Task: estimate the DFT (r2SCAN) result for Hf2Ta2Ni4ZnSn3 (P-42m).
Answer: volume 18 Å³ per atom

Task: estimate the DFT (r2SCAN) result for Sr23SiO24 (Cm).
Answer: volume 17 Å³ per atom

Q: What does r²SCAN+rVV10 give for cubic intermetallic PaRu2In (Fm-3m)?
A: The volume is 18 Å³ per atom.

Task: estimate the DFT (PBEsol) result for tetragonal intermetallic NbNi8 (I4/mmm).
Answer: volume 11 Å³ per atom

Task: estimate the r²SCAN+U result for triclinic Mn2InSbO6 (P-1).
Answer: volume 13 Å³ per atom

Task: estimate the DFT (r2SCAN) result for Zr2GeSeS4 (R3m).
Answer: volume 25 Å³ per atom

Q: What does r²SCAN+rVV10 give for cubic yttrium copper telluride Y4CuTe4 (P-43m)?
A: The volume is 27 Å³ per atom.

Q: What does r²SCAN+rVV10 give for monoclinic KYSiS4 (P21)?
A: The volume is 24 Å³ per atom.